Simulation summary

* amorphous Ge29Sn14Se57: r2SCAN with HSE06's shift (remark: a learned potential made the glass; this method failed a lab check: Tauc gap, between like materials) computed Tauc band gap 1.32 eV